First-principles data

orthorhombic WPt₆Cu₅ in Cmmm, #65 by DFT (r2SCAN) => mean Bader basin volume (W) 12.3 Å³, mean Bader basin volume (Pt) 17.0 Å³, mean Bader basin volume (Cu) 10.3 Å³
rhombohedral V₃Ru₃Si₂ in R3m, #160 by DFT (r2SCAN) => mean Bader basin volume (V) 9.6 Å³, mean Bader basin volume (Ru) 16.3 Å³, mean Bader basin volume (Si) 12.4 Å³
Ca5LaPt6 in Cmmm by DFT (r2SCAN) => mean Bader basin volume (Ca) 12.7 Å³, mean Bader basin volume (La) 19.5 Å³, mean Bader basin volume (Pt) 29.2 Å³
orthorhombic La₂Ni₃Zn in Fmmm, #69 by DFT (r2SCAN) => mean Bader basin volume (La) 22.4 Å³, mean Bader basin volume (Ni) 18.9 Å³, mean Bader basin volume (Zn) 18.4 Å³
monoclinic CeTiO₃Cl in C2/m, #12 by r2SCAN+U => mean Bader basin volume (Ce) 18.5 Å³, mean Bader basin volume (Ti) 7.0 Å³, mean Bader basin volume (O) 14.2 Å³, mean Bader basin volume (Cl) 29.5 Å³
monoclinic BaSrCe₂O₆ in P2₁/m, #11 by DFT (r2SCAN) => mean Bader basin volume (Ba) 23.5 Å³, mean Bader basin volume (Sr) 17.9 Å³, mean Bader basin volume (Ce) 15.6 Å³, mean Bader basin volume (O) 15.5 Å³
Ba2MoO5 in I4mm by DFT (r2SCAN) => mean Bader basin volume (Ba) 25.3 Å³, mean Bader basin volume (Mo) 9.9 Å³, mean Bader basin volume (O) 16.4 Å³
Y3AgGa3Ge2 in P-62m by DFT (r2SCAN) => mean Bader basin volume (Y) 16.3 Å³, mean Bader basin volume (Ag) 21.3 Å³, mean Bader basin volume (Ga) 20.2 Å³, mean Bader basin volume (Ge) 26.5 Å³
MoNiRh in Imm2 by DFT (r2SCAN) => mean Bader basin volume (Mo) 13.1 Å³, mean Bader basin volume (Ni) 11.4 Å³, mean Bader basin volume (Rh) 15.1 Å³
monoclinic Ba₅CmO₆ in C2/m, #12 by DFT (r2SCAN) => mean Bader basin volume (Ba) 25.0 Å³, mean Bader basin volume (Cm) 18.3 Å³, mean Bader basin volume (O) 16.0 Å³
monoclinic BaAuSe₃ in P2₁/m, #11 by r2SCAN+rVV10 => mean Bader basin volume (Ba) 29.1 Å³, mean Bader basin volume (Au) 28.5 Å³, mean Bader basin volume (Se) 31.6 Å³
orthorhombic RbLiCe₂Se₄ in Cmcm, #63 by r2SCAN+rVV10 => mean Bader basin volume (Rb) 28.4 Å³, mean Bader basin volume (Li) 3.6 Å³, mean Bader basin volume (Ce) 21.6 Å³, mean Bader basin volume (Se) 39.7 Å³
Hf2PdPt in Amm2 by DFT (r2SCAN) => mean Bader basin volume (Hf) 13.7 Å³, mean Bader basin volume (Pd) 22.2 Å³, mean Bader basin volume (Pt) 24.7 Å³
orthorhombic YMgSn₃ in Pbcm, #57 by DFT (r2SCAN) => mean Bader basin volume (Y) 17.1 Å³, mean Bader basin volume (Mg) 7.6 Å³, mean Bader basin volume (Sn) 34.1 Å³
orthorhombic CuAsS₂ in Pna2₁, #33 by DFT (r2SCAN) => mean Bader basin volume (Cu) 13.4 Å³, mean Bader basin volume (As) 22.1 Å³, mean Bader basin volume (S) 24.6 Å³
tetragonal ScMo₂Al in P4mm, #99 by DFT (r2SCAN) => mean Bader basin volume (Sc) 11.4 Å³, mean Bader basin volume (Mo) 19.8 Å³, mean Bader basin volume (Al) 16.9 Å³
monoclinic NaCaCoF₆ in C2, #5 by r2SCAN+U => mean Bader basin volume (Na) 8.0 Å³, mean Bader basin volume (Ca) 12.2 Å³, mean Bader basin volume (Co) 7.2 Å³, mean Bader basin volume (F) 15.7 Å³
Co4Ni15Ga in P4/mmm by DFT (r2SCAN) => mean Bader basin volume (Co) 10.4 Å³, mean Bader basin volume (Ni) 10.8 Å³, mean Bader basin volume (Ga) 10.9 Å³
tetragonal Pd₉Au₂Sn in P4/mmm, #123 by DFT (r2SCAN) => mean Bader basin volume (Pd) 15.4 Å³, mean Bader basin volume (Au) 17.4 Å³, mean Bader basin volume (Sn) 14.9 Å³
monoclinic SrTiOsO₆ in C2, #5 by DFT (r2SCAN) => mean Bader basin volume (Sr) 17.7 Å³, mean Bader basin volume (Ti) 7.0 Å³, mean Bader basin volume (Os) 10.2 Å³, mean Bader basin volume (O) 14.8 Å³
hexagonal YbC₆ in P6₃/mmc, #194 by DFT (r2SCAN) => mean Bader basin volume (Yb) 19.0 Å³, mean Bader basin volume (C) 8.7 Å³
monoclinic BeNiGe₂O₆ in C2/c, #15 by r2SCAN+U => mean Bader basin volume (Be) 1.5 Å³, mean Bader basin volume (Ni) 9.5 Å³, mean Bader basin volume (Ge) 7.5 Å³, mean Bader basin volume (O) 13.7 Å³
Mn2ZrGe4O12 in P4/nbm by r2SCAN+U => mean Bader basin volume (Mn) 10.6 Å³, mean Bader basin volume (Zr) 9.8 Å³, mean Bader basin volume (Ge) 7.4 Å³, mean Bader basin volume (O) 13.9 Å³
monoclinic BaTlInAs₂ in C2/m, #12 by r2SCAN+rVV10 => mean Bader basin volume (Ba) 28.4 Å³, mean Bader basin volume (Tl) 33.9 Å³, mean Bader basin volume (In) 22.5 Å³, mean Bader basin volume (As) 33.2 Å³